formula	symmetry	system	functional	calculated bandgap energy [eV]	measured
Sr5TeSe4	I4/mmm, tetragonal	1 GPa	AM05	1.88	-
Mg2HgZn3Te6	P3m1, trigonal	in the Cd2HgZn3Te6 lattice	MS0	0.69	-
AgScS2	I-42d	-	HSE06 hybrid DFT	2.85	-
silver(I) oxide	Fm-3m, cubic	-	r2SCAN meta-GGA	0.00	Ag2O (Pn-3m): band gap 1.2 eV
V2NiSi2	Immm, orthorhombic	-	HISS	0.00	-
zincblende boron phosphide	-	-3.6% uniaxial strain parallel to [001]	r2SCANh	1.23	unstrained BP (F-43m): band gap 2.1 eV
InGa3Al2P6	Pmm2, orthorhombic	-	DD-r2SCANH	2.24	-
MgHgS2	C2/m	on the lattice of MgHgSe2	evGW@r2SCAN	3.34	-
Ti4AgAl3	I4/mmm, tetragonal	in the Sc4AgAl3 lattice	HISS	0.00	-
CuAu-ordered GaAlAs2	-	-	B1WC	1.91	-
Sc3Hf2AlRh6	Immm, orthorhombic	(010) biaxial strain, ε = -1.2%	HSE06 hybrid DFT	0.00	-
AlBr2I	P-1, triclinic	2 GPa	DD-PBE0	5.11	-
ilmenite-type CuVO3	R-3, rhombohedral	-	MGGAC	0.70	-
Ga7P3As3Sb	R3m, rhombohedral	-	WC	0.00	-
RbCdAs	P4/nmm	-	r2SCANh	1.00	-
MgZrIrIn	F-43m, cubic	+1.5% uniaxial strain parallel to [110]	HSE06 hybrid DFT	1.06	-
CdAgCl3	P-31m	-	GW (G0W0 from r2SCAN)	4.24	-
CsRb2YI6	R3, rhombohedral	-	evGW@r2SCAN	6.71	-
Hg2Ga2O5	R3m, rhombohedral	-	r2SCAN meta-GGA	0.00	-
Ta2CdCl6	C2/m, monoclinic	in the V2CdCl6 lattice	SOGGA	0.00	-
C54 titanium digermanide	-	-	HSE03	0.00	band gap 0 eV (metallic, no gap)
GaNbO4	C2/m	-	HSE06 hybrid DFT	5.13	-
MgPt2Zn3	P6/mmm, hexagonal	-	mBEEF	0.00	-
cubic indium(III) oxide	-	(001) biaxial strain, ε = +1.2%	evGW0@PBEsol	1.72	unstrained In2O3 (Ia-3): band gap 2.7 eV